First-principles data

alpha-Ge, Cr_Ge defect, at the measured lattice, charge -1, spin 3/2, about C3v symmetry, nucleus: Ge with 3 Ge at 2.42 to 2.46 Å and 1 Cr at 2.46 Å, 2.46 Å from the atom with the most spin, mean of 3 alike by DD-PBE0 on HSE06 geometries (remark: may be spin-contaminated; sensitive to the k-mesh; the isotropic part lacks core polarization) => isotropic component of the germanium-73 hyperfine tensor 23.1 MHz, anisotropic ⁷³Ge hyperfine coupling constant b (A∥ = a + 2b) 1.75 MHz
alpha-quartz GeO2 in P3121, Al on Ge's site next to F on O's site, charge +1, spin 1/2, about C1 symmetry, nucleus: Ge with 4 O at 1.73 to 1.74 Å, 3.54 Å from the atom with the most spin by DD-PBE0 on HSE06 geometries (remark: HSE06, which gave the structure, may spread the hole too far; the isotropic part lacks core polarization) => isotropic component of the germanium-73 hyperfine tensor 0.89 MHz, anisotropic ⁷³Ge hyperfine coupling constant b (A∥ = a + 2b) -0.06 MHz
zinc-blende Si0.5Ge0.5, Mn_i defect, an ordered alloy, charge +1, spin 2, about C3v symmetry, nucleus: Ge with 4 Si at 2.40 to 2.46 Å and 1 Mn at 2.81 Å, 2.81 Å from the atom with the most spin, mean of 3 alike by hybrid DFT (HSE06) (remark: the isotropic part lacks core polarization) => isotropic component of the germanium-73 hyperfine tensor -2.63 MHz, anisotropic ⁷³Ge hyperfine coupling constant b (A∥ = a + 2b) -0.65 MHz